Computed values

r2SCAN+rVV10 predicts that triclinic GaInZnTe2Se2 (P1, triclinic) has a shear modulus μ of 20.5 GPa, an elastic modulus of 51.8 GPa, a negative ratio of transverse to axial strain of 0.27, a density of 5.48 g/cm^3, a bulk modulus B of 36.4 GPa and a Ranganathan–Ostoja-Starzewski anisotropy index of 1.1. r²SCAN predicts that orthorhombic HgAg2SiS4 (Pmn21, orthorhombic) has a shear modulus μ of 15.7 GPa, an elastic modulus of 43.2 GPa, a negative ratio of transverse to axial strain of 0.38, a density of 5.31 g/cm^3, a bulk modulus B of 59.8 GPa and a Ranganathan–Ostoja-Starzewski anisotropy index of 0.36. r²SCAN predicts that Pd3PtIn4 (R-3m) has a shear modulus μ of 32.2 GPa, an elastic modulus of 89.7 GPa, a negative ratio of transverse to axial strain of 0.39, a density of 11.5 g/cm^3, a bulk modulus B of 139 GPa and a Ranganathan–Ostoja-Starzewski anisotropy index of 2.3. r²SCAN gives Sr2Ni2AsP (P-6m2) a shear modulus μ of 41.6 GPa, an elastic modulus of 106 GPa, a negative ratio of transverse to axial strain of 0.28, a density of 5.33 g/cm^3, a bulk modulus B of 77.6 GPa and a Ranganathan–Ostoja-Starzewski anisotropy index of 0.13. r²SCAN gives orthorhombic ZnAu3Cu4 (Immm, orthorhombic) a shear modulus μ of 41.5 GPa, an elastic modulus of 114 GPa, a negative ratio of transverse to axial strain of 0.38, a density of 13.4 g/cm^3, a bulk modulus B of 152 GPa and a Ranganathan–Ostoja-Starzewski anisotropy index of 0.99. r2SCAN+rVV10 gives orthorhombic SnZrNiS3 (Cmcm, orthorhombic) a shear modulus μ of 28.4 GPa, an elastic modulus of 69.2 GPa, a negative ratio of transverse to axial strain of 0.22, a density of 5.19 g/cm^3, a bulk modulus B of 32.7 GPa and a Ranganathan–Ostoja-Starzewski anisotropy index of 3.1. r2SCAN+rVV10 predicts that monoclinic CaBa5Te6 (C2/m, monoclinic) has a shear modulus μ of 19.3 GPa, an elastic modulus of 48.5 GPa, a negative ratio of transverse to axial strain of 0.26, a density of 5.00 g/cm^3, a bulk modulus B of 33.4 GPa and a Ranganathan–Ostoja-Starzewski anisotropy index of 1.4. As measured, Na2Se (Fm-3m) has a density of 2.62 g/cm³ (298 K). r2SCAN+rVV10 gives antifluorite Na2Se a shear modulus μ of 16.8 GPa, an elastic modulus of 41.7 GPa, a negative ratio of transverse to axial strain of 0.25, a density of 2.70 g/cm^3, a bulk modulus B of 27.3 GPa and a Ranganathan–Ostoja-Starzewski anisotropy index of 0.02. r²SCAN predicts that hexagonal Au2Ag3Ca3 (P-62m, hexagonal) has a shear modulus μ of 23.4 GPa, an elastic modulus of 61.6 GPa, a negative ratio of transverse to axial strain of 0.32, a density of 7.44 g/cm^3, a bulk modulus B of 55.4 GPa and a Ranganathan–Ostoja-Starzewski anisotropy index of 0.31. r²SCAN gives tetragonal GaPtCu2 (P4/mmm, tetragonal) a shear modulus μ of 50.6 GPa, an elastic modulus of 139 GPa, a negative ratio of transverse to axial strain of 0.37, a density of 12.4 g/cm^3, a bulk modulus B of 178 GPa and a Ranganathan–Ostoja-Starzewski anisotropy index of 0.86. r²SCAN predicts that rhombohedral Cu2PdMg4 (R-3m, rhombohedral) has a shear modulus μ of 30.9 GPa, an elastic modulus of 80.3 GPa, a negative ratio of transverse to axial strain of 0.30, a density of 4.56 g/cm^3, a bulk modulus B of 65.8 GPa and a Ranganathan–Ostoja-Starzewski anisotropy index of 0.09. r²SCAN predicts that La2ScAlO6 (P21/c) has a shear modulus μ of 97.0 GPa, an elastic modulus of 246 GPa, a negative ratio of transverse to axial strain of 0.27, a density of 6.12 g/cm^3, a bulk modulus B of 177 GPa and a Ranganathan–Ostoja-Starzewski anisotropy index of 0.08. r2SCAN+U predicts that CrP3O9 (P-6c2) has a shear modulus μ of 22.2 GPa, an elastic modulus of 59.4 GPa, a negative ratio of transverse to axial strain of 0.34, a density of 2.72 g/cm^3, a bulk modulus B of 60.2 GPa and a Ranganathan–Ostoja-Starzewski anisotropy index of 9.9. r²SCAN predicts that tetragonal TiCrN (P4/nmm, tetragonal) has a shear modulus μ of 158 GPa, an elastic modulus of 371 GPa, a negative ratio of transverse to axial strain of 0.17, a density of 5.87 g/cm^3, a bulk modulus B of 187 GPa and a Ranganathan–Ostoja-Starzewski anisotropy index of 0.11. r2SCAN+rVV10 predicts that orthorhombic LaSeCl (Pnma, orthorhombic) has a shear modulus μ of 34.5 GPa, an elastic modulus of 89.1 GPa, a negative ratio of transverse to axial strain of 0.29, a density of 5.59 g/cm^3, a bulk modulus B of 71.0 GPa and a Ranganathan–Ostoja-Starzewski anisotropy index of 0.16. r²SCAN predicts that monoclinic Al6Ga5Zn (C2/m, monoclinic) has a shear modulus μ of 15.0 GPa, an elastic modulus of 42.1 GPa, a negative ratio of transverse to axial strain of 0.41, a density of 4.89 g/cm^3, a bulk modulus B of 75.6 GPa and a Ranganathan–Ostoja-Starzewski anisotropy index of 0.38. r²SCAN predicts that monoclinic CrTa5 (C2/m, monoclinic) has a shear modulus μ of 56.4 GPa, an elastic modulus of 155 GPa, a negative ratio of transverse to axial strain of 0.37, a density of 15.6 g/cm^3, a bulk modulus B of 202 GPa and a Ranganathan–Ostoja-Starzewski anisotropy index of 0.05. r²SCAN gives trigonal PdK2F6 (P-3m1, trigonal) a shear modulus μ of 16.1 GPa, an elastic modulus of 41.5 GPa, a negative ratio of transverse to axial strain of 0.29, a density of 3.80 g/cm^3, a bulk modulus B of 32.5 GPa and a Ranganathan–Ostoja-Starzewski anisotropy index of 0.70. r²SCAN predicts that monoclinic ZrAg2BaF8 (P2/m, monoclinic) has a shear modulus μ of 13.8 GPa, an elastic modulus of 37.3 GPa, a negative ratio of transverse to axial strain of 0.35, a density of 5.10 g/cm^3, a bulk modulus B of 34.2 GPa and a Ranganathan–Ostoja-Starzewski anisotropy index of 1.9. r²SCAN predicts that Ti8C5 (R-3m) has a shear modulus μ of 123 GPa, an elastic modulus of 301 GPa, a negative ratio of transverse to axial strain of 0.22, a density of 4.58 g/cm^3, a bulk modulus B of 179 GPa and a Ranganathan–Ostoja-Starzewski anisotropy index of 0.19. r²SCAN predicts that cubic ScBa2TeO6 (Fm-3m, cubic) has a shear modulus μ of 88.7 GPa, an elastic modulus of 220 GPa, a negative ratio of transverse to axial strain of 0.24, a density of 6.25 g/cm^3, a bulk modulus B of 143 GPa and a Ranganathan–Ostoja-Starzewski anisotropy index of 0.00. r2SCAN+U predicts that triclinic GeV2O6 (P-1, triclinic) has a shear modulus μ of 69.5 GPa, an elastic modulus of 181 GPa, a negative ratio of transverse to axial strain of 0.30, a density of 4.83 g/cm^3, a bulk modulus B of 131 GPa and a Ranganathan–Ostoja-Starzewski anisotropy index of 3.8. r²SCAN gives tetragonal AgPd3Sc4 (P4/mmm, tetragonal) a shear modulus μ of 40.2 GPa, an elastic modulus of 108 GPa, a negative ratio of transverse to axial strain of 0.34, a density of 6.86 g/cm^3, a bulk modulus B of 112 GPa and a Ranganathan–Ostoja-Starzewski anisotropy index of 0.05. r²SCAN predicts that cubic La6Sb4O12Te3 (Fd-3m, cubic) has a shear modulus μ of 37.0 GPa, an elastic modulus of 96.8 GPa, a negative ratio of transverse to axial strain of 0.31, a density of 6.47 g/cm^3, a bulk modulus B of 84.5 GPa and a Ranganathan–Ostoja-Starzewski anisotropy index of 0.02. r²SCAN predicts that orthorhombic MoZrN2 (Pnma, orthorhombic) has a shear modulus μ of 161 GPa, an elastic modulus of 407 GPa, a negative ratio of transverse to axial strain of 0.27, a density of 8.11 g/cm^3, a bulk modulus B of 290 GPa and a Ranganathan–Ostoja-Starzewski anisotropy index of 0.17. r²SCAN gives Mn3Ru (Immm) a shear modulus μ of 60.1 GPa, an elastic modulus of 156 GPa, a negative ratio of transverse to axial strain of 0.30, a density of 8.00 g/cm^3, a bulk modulus B of 128 GPa and a Ranganathan–Ostoja-Starzewski anisotropy index of 5.4. r²SCAN predicts that orthorhombic Zn3NiY3 (Imm2, orthorhombic) has a shear modulus μ of 22.0 GPa, an elastic modulus of 59.7 GPa, a negative ratio of transverse to axial strain of 0.36, a density of 5.80 g/cm^3, a bulk modulus B of 68.1 GPa and a Ranganathan–Ostoja-Starzewski anisotropy index of 1.1. r²SCAN predicts that rhombohedral GaIn2Au4Ba (R-3m, rhombohedral) has a shear modulus μ of 10.0 GPa, an elastic modulus of 28.5 GPa, a negative ratio of transverse to axial strain of 0.42, a density of 10.9 g/cm^3, a bulk modulus B of 59.8 GPa and a Ranganathan–Ostoja-Starzewski anisotropy index of 1.9. r2SCAN+rVV10 gives monoclinic C12H9GdN2O8 (Cc, monoclinic) a shear modulus μ of 11.3 GPa, an elastic modulus of 29.6 GPa, a negative ratio of transverse to axial strain of 0.31, a density of 2.39 g/cm^3, a bulk modulus B of 25.3 GPa and a Ranganathan–Ostoja-Starzewski anisotropy index of 1.8. r²SCAN gives tetragonal GaZr (I41/amd, tetragonal) a shear modulus μ of 82.6 GPa, an elastic modulus of 202 GPa, a negative ratio of transverse to axial strain of 0.23, a density of 6.96 g/cm^3, a bulk modulus B of 123 GPa and a Ranganathan–Ostoja-Starzewski anisotropy index of 0.52. r²SCAN predicts that VCoRuPt (Pmmm) has a shear modulus μ of 131 GPa, an elastic modulus of 327 GPa, a negative ratio of transverse to axial strain of 0.25, a density of 12.7 g/cm^3, a bulk modulus B of 217 GPa and a Ranganathan–Ostoja-Starzewski anisotropy index of 0.81. r²SCAN predicts that monoclinic AlScCaSiO6 (C2, monoclinic) has a shear modulus μ of 67.2 GPa, an elastic modulus of 169 GPa, a negative ratio of transverse to axial strain of 0.26, a density of 3.35 g/cm^3, a bulk modulus B of 112 GPa and a Ranganathan–Ostoja-Starzewski anisotropy index of 0.61.